DFT results

formula; space group; system; method; theoretical gap between filled and empty levels [eV]
CaAgBi; Cmc2_1, #36; Cd-on-Ag substitution (Cd_Ag), 1 out of 8; HSE06 hybrid DFT; 0.000